DFT results

C in place of Si close to the boundary between the SiO2 film and the 4H-SiC(1-100) substrate, d = 0.3 Å from interface 1 into a-SiO2, first shell 1 C / 3 O; r2SCAN meta-GGA (remark: one site in one model; includes a wider rearrangement of the stack; involves a charge that breaks a bond of the interface's own; the same calculation in HSE06 missed its lab check); effective correlation energy U_eff at charge state -1: -1.73 eV